Calculated properties

Compound  Space group  System  Functional  Calculated energy gap [eV]
WVB4  Pmma  periodic 2/2 multilayer  TASK  0.00